DFT results

formula, symmetry, system, theory, remark, largest local magnetic moment (spin contribution) [Bohr magnetons]
VSnS4, -, sheet, DFT-HSE06, "doubtful: the run may have ended in a false, metastable or unconverged electronic or spin state", 1.212
AuH4CoO4, No. 2, -, optB86b-vdW, -, 1.502